Calculated properties

According to BEEF-vdW, SrI2 [R-3m] has a lowest zone-centre optic mode frequency (negative when imaginary) of 63.17 cm^-1. At the PBEsol level, LaZnAl [Imm2] (+1% biaxial strain in the (001) plane) shows a lowest zone-centre optic mode frequency (negative when imaginary) of 71.50 cm^-1.